Simulation summary

NaVSO₄F₂ (No. 11) (element: Na) was studied in PBEsol+U+V (each end's U and V by linear response), where its average voltage for full Na extraction (PBEsol+U+V) equals 5.08 V.